| formula | case | method | remark | result |
|---|---|---|---|---|
| a-InGaZnO (In:Ga:Zn = 2:3:1) | O atom (neighbours Zn at 2.01 Å (which has 3 O), In at 2.12 Å (5 O), In at 2.15 Å (6 O), In at 2.30 Å (6 O); 2.71 Å from the defect) at an O vacancy (charge 0; the missing O was bonded to 2 In, 1 Ga and 1 Zn; nearest metals Zn at 1.6 Å, Ga at 1.7 Å, In at 2.4 Å, In at 2.6 Å and In at 3.5 Å) | r²SCAN | not checked against measurements; a learned potential made the glass; with the core hole its sign may differ | O 1s XPS binding energy shift (initial-state approximation) referenced to the mean of all O sites in the defect-free film 0.41 eV; change in the atom's initial-state O 1s binding energy on introducing the defect 0.33 eV |
| reaction SiH3CH3* → CH3* + SiH3* on Si-terminated PtSi(011) (axes b < a < c) precovered with 17.7 Pt per nm² | 1.58 nm² of surface per periodic cell | rev-vdW-DF2 | this method missed its lab check on clean surfaces' barriers; an adsorbed state may be short-lived; it may split as it lands; only an estimate, as no saddle converged | activation energy from the adsorbed reactant 0.56 eV |
| Ge(100)-(2×1), with one Cl on each dimer atom, after adsorbing 12.5 O per nm² | 1.28 nm² cell | r2SCAN+rVV10 | a rebuilt layer, which a real surface needn't reach | broken backbonds per supercell 18 |
| additional F atom in a-Hf41Si11N48 | mean of the model structures | r²SCAN | not checked against measurements; a learned potential made the glass | zero-point correction to the activation energy of permeation from F2 gas 0.02 eV |
| the reaction SiHCl3* → SiHCl2* + Cl* on Ni/Si-terminated NiSi(111) precovered with 1.7 CH2CHCH2 per nm² | 1.16 nm² cell | rev-vdW-DF2 | this method missed its lab check on clean surfaces' barriers; any barrier to entering the layer is left out; the saddle is mainly another motion than the bond's breaking | transition-state energy referenced to the vapor-phase reactant -0.25 eV |
| [Fe(C6H6NO6)(H2O)2](aq) | distorted octahedral, sextet, ligand bound by 1 amine N and 3 carboxyl O; ligand, in any protonation state: nitrilotriacetate | B3LYP-D4/C-PCM with no outer waters | - | length of the O–H bond to the most positive H atom 0.973 Å; vibrational ZPE 475.7 kJ mol⁻¹; number of atoms coordinated to Fe 6 |
| a-InGaZnO (In:Ga:Zn = 3:2:1) | O atom (bonded to 3 In; 3.33 Å from the defect) at interstitial H (charge -1; as a hydroxyl; nearest metals Ga at 2.5 Å, In at 2.7 Å, In at 2.9 Å, In at 2.9 Å and In at 3.0 Å) | HSE06 on r2SCAN geometries | such values missed their lab check; a learned potential made the glass; it may ionize in a larger cell; metals trap two of the electrons, and in HSE06 such forms are almost never as stable as charge +1; includes a lasting rearrangement of the glass | ¹⁷O quadrupolar coupling constant C_Q 5.76 MHz |
| non-crystalline Si2N2O with functional groups at areal densities of 1.7 nm⁻² (NH2), 3.4 nm⁻² (OH) and 3.4 nm⁻² (NH) | etch step (*NH)2(*O)Si(OH) + HF(g) → (*NH)2SiF(OH) + *OH (HF breaking the Si-O back bond, with a neighbouring group of the surface as the proton's relay), 1.18 nm² slab cell, reaction at the Si with starting bonds of 1.62 and 1.66 Å to O and 1.70 and 1.73 Å to N, of which the 1.66 Å one is cleaved | r2SCAN+rVV10 | one patch of a glass that a learned potential made; one site of one small amorphous model; the surface is metastable, as it has a lower form | ΔZPE for reactant adsorption 0.05 eV |
| amorphous gallium zinc oxide with an atomic Ga:Zn ratio of 5:1 | O atom (bonded to 2 Ga and 1 Zn at 1.82 to 1.89 Å), defect-free, melt-quenched sample 5 | r2SCAN with semicore states | such values missed their lab check; a learned potential made the glass | ¹⁷O quadrupolar coupling constant C_Q 5.21 MHz |
| glassy InGaZnO4 | one Kr atom, closest guest–host pair Kr···Zn at 2.59 Å, in one cell's bottleneck centred 1.62 Å from the nearest atom of the glass without the guest | transition-state theory on r2SCAN+rVV10 | not checked against measurements; a learned potential made the glass; bonds of the glass change; a lower path may be missing; uncertain by an order of magnitude or more; a real film may be far more permeable | log₁₀[P/(mol m⁻¹ s⁻¹ Pa⁻¹)] (that cell, dilute gas, 25 °C) -89.5; log₁₀[P/(mol m⁻¹ s⁻¹ Pa⁻¹)] (that cell, dilute gas, 200 °C) -61.8; log₁₀[P/(mol m⁻¹ s⁻¹ Pa⁻¹)] (that cell, dilute gas, 400 °C) -47.7 |
| hydroxylated (-111) face of monoclinic-phase HfO2 bearing 2.3 terminal and 2.3 bridging OH groups per square nanometer | Cl atom (in Cl2OV; bonded to V, and to Hf of the surface) of the adsorbed product of the step O-H* + VOCl3 → O-VOCl2* + HCl, surface coverage 0.76 nm⁻² | r2SCAN ΔSCF on r2SCAN+rVV10 geometries | not checked against measurements; the product may have lower forms | EB(Cl 2p3/2) − EB(Cl 2p3/2, Cl bonded to V in VOCl3 gas) -2.42 eV; initial-state component of the Cl 2p3/2 binding energy shift with respect to Cl bound to V in gaseous VOCl3 -1.22 eV; final-state effect on the Cl 2p3/2 core-electron binding energy shift from Cl bonded to V in gaseous VOCl3 -1.20 eV |
| a-InGaZnO (In:Ga:Zn = 2:1:3) | O atom (bonded to 1 Ga and 4 Zn; 2.67 Å from the defect) at interstitial H (charge -1; as H on metal; nearest metals Zn at 1.6 Å, Zn at 1.7 Å, Ga at 2.5 Å, Zn at 2.5 Å and Ga at 3.0 Å) | r²SCAN | not checked against measurements; a learned potential made the glass; usually not the lowest form at this charge; without the cell's charged background, about 0.2 eV higher per unit of positive charge; with the core hole its sign may differ | O 1s XPS binding energy shift (initial-state approximation) referenced to the mean of all O sites in the defect-free film 0.00 eV; change in the atom's initial-state O 1s binding energy on introducing the defect 0.14 eV |
| B substituted at Si sites of the B20 CoSi(001)/WC-type TaN(0001) coincidence interface, Ta-terminated on the TaN side | Si replaced by a solute atom 0.7 Å from the interface, coverage one solute per 1.54 nm², 8 and 21 surface cells matched, relative rotation 0°, TaN strained -0.5% and -1.5% | r²SCAN | not checked against measurements; an idealized interface, with no sites tried inside the TaN; r2SCAN probably overstates its magnetism; the host has moments that may be an artifact; the interface was relaxed in a higher electronic state; the solute relaxes over 1 Å off that site | solute binding energy relative to a substitutional site in bulk CoSi, negative if bound -0.60 eV |
| C on O's site with added H near the interface of amorphous SiO2 on amorphous InGaZnO4 | 1.2 Å into the amorphous SiO2 from interface 1 | HSE06 | one site in one model; a metastable level; the passivant doesn't stay bonded at the defect; the defect moves or rebonds away from this site; a nearby site is lower; a lower state of another sort isn't counted; includes a wider rearrangement of the stack; an unsure charge correction; this method missed its lab check | thermodynamic charge-state transition energy (+4/+3) measured from the valence band top of amorphous InGaZnO4 2.10 eV |
| monoclinic gallium sesquioxide | Zn substituting for Ga adjacent to Zn substituting for Ga, most stable configuration of each charge state | DD-r2SCAN | the supercell may bias an open shell's anisotropy; not checked against measurements | lowest eigenvalue of the elastic dipole tensor in charge state -1, with the Fermi level at the VBM (positive for lattice expansion) 6.7 eV; elastic dipole P_mid (intermediate eigenvalue, positive for outward expansion of the crystal), charge -1, EF = VBM 7.0 eV; largest principal value of the elastic dipole tensor in charge state -1 with the Fermi level at the VBM (positive for lattice expansion) 9.7 eV |
| gas-phase dissociative electron attachment e⁻ + SeCl(NHtBu) → Se(NHtBu) + Cl⁻ | - | B2GP-PLYP-D3(BJ)//ωB97X-D3(BJ) | not checked against measurements | thermochemical threshold Eth(0 K) -1.03 eV |
| O-deficient site (V_O) with added N close to the a-Al2O3/a-InGaZn4O7 interface | within non-crystalline InGaZn4O7, 2.2 Å from interface no. 1 | HSE06 | one site in one model; a lower structure may be missing; the defect moves or rebonds away from this site; includes a wider rearrangement of the stack; not checked against measurements | N binding energy with EF at the valence band edge of a-InGaZn4O7 (free-atom reference, positive = bound) 7.16 eV; energy gain on capture of a free N atom (positive if bound), Fermi level at the centre of the a-InGaZn4O7 gap 3.54 eV |
| the reaction Ir(MeCp)* + O* → Ir* + cyclo[C(CH3)CH(O)CHCHCH]* on Ir(100) | - | optB88-vdW//rev-vdW-DF2 | this method puts whole depositions too far uphill | surface reaction energy ΔE, each adsorbate in its own cell 0.72 eV |
| inward diffusion of O at γ-TiAl(110) terminated by Al | indices of the four-atom cell, the most weakly bound atom of an adsorbed layer of 10.2 O atoms/nm² (7 per cell), with the others left on the surface, from its most stable site up to 2.15 Å deep to that 2.15 to 5 Å deep | r2SCAN+rVV10 on rescaled rev-vdW-DF2 geometries | not checked against measurements; the slab may have a lower magnetic state; metastable, as a structure with another adatom moved lies lower | overall electronic energy barrier (w/o ZPVE) 1.42 eV |
| single Zr atom adsorbed at a close-packed step of Ta(110) | - | transition-state theory on RPBE with PBEsol's prefactor | the same calculation in r2SCAN+rVV10 missed its lab check on barriers | hop-over (roll-over) step-descent rate per path at 25 °C 2e-13 s⁻¹; hop-over (roll-over) step-descent rate per path at 100 °C 2.1e-08 s⁻¹; hop-over (roll-over) step-descent rate per path at 250 °C 0.012 s⁻¹; hop-over (roll-over) step-descent rate per path at 400 °C 18 s⁻¹ |
| K/Ta co-substituted Sr3Ti2O7 (Ruddlesden-Popper phase, 2 K replacing Sr and 2 Ta replacing Ti in 2 f.u.) | lowest-energy arrangement found, stress-free, space group C2, axes of the ideal Ruddlesden-Popper cell with a ≤ b | r2SCAN+rVV10 | this method missed its lab check | fraction of the a-axis ionic permittivity due to the soft mode 0.15 |
| hydroxylated anatase TiO2(001), with 4.7 terminal OH per nm² | surface Ti atom (bonded to 6 O; 1.5 Å below the adsorbate-free surface's top heavy atom) beside intact adsorbed HfI4, coverage 0.78 per nm² | r2SCAN ΔSCF on r2SCAN+rVV10 geometries | its lab check passed, but had no case like this; the real surface's full reconstruction is left out; its calibration, in a metal, may not carry over; less sure, as electrons probably drifted into a level that the hole pulls down; less sure for a transition metal in a compound | Ti 2p3/2 BE (vs. E_vac of the adsorbate-free surface, one-point calibration to experiment) 463.64 eV |
| amorphous In-Ga-Zn oxide (In:Ga:Zn = 2:1:1) | In atom (bonded to 6 O; 3.87 Å from the defect) at two interstitial H from a split H2 (charge 0; as one H on metal and a hydroxyl; the metals nearest to either H are In at 1.7 Å, Zn at 2.5 Å, Ga at 2.6 Å, In at 2.6 Å and Ga at 3.0 Å) | LAK on r2SCAN geometries | such values missed their lab check, which had only other elements; a learned potential made the glass; the structure isn't a minimum in HSE06 | C_Q(¹¹⁵In) 156 MHz |
| Ga–O bond cleavage by HF in the gallium silicate cluster model Ga(OH)2(H2O)-OSi(OH)3 in aqueous solution | 1 M etchant, 3 more waters treated explicitly, bond from the metal to the incoming group forms first | r2SCAN-D4/SMD//B3LYP-D4 | this method missed its lab check; includes the metal's uptake of water; the metal may hold too few waters; forms with a further bridge, which can be much lower, were left out | relative free energy of the product complex (PC) at 25 °C, with the sum of the isolated reactants set to zero -28.5 kJ mol⁻¹ |